Simulation summary

an O vacancy with 2 N in place of 2 O beside it near the interface of amorphous Al2O3 on amorphous SiO2, 0.6 Å into the amorphous Al2O3 from interface 1
functional: r²SCAN
remark: one site in one model; includes a wider rearrangement of the stack; the same calculation in HSE06 missed its lab check
transition level above valence band of amorphous Al2O3 (0/-1): 3.30 eV